DFT results

Compound & Symmetry & Theory & Remark & Result \\
\hline
ScGaO$_3$ & R3c & r2SCAN & - & orientationally averaged electronic relative permittivity ε$_r$,∞ 4.274; static refractive index n(0) averaged over directions 2.067; optical birefringence (extraordinary minus ordinary) -0.048 \\
CsRbPdHgI$_6$ & I$\bar{4}$m2 & PBE & doubtful & orientationally averaged electronic relative permittivity ε$_r$,∞ 6.765; static refractive index n(0) averaged over directions 2.601 \\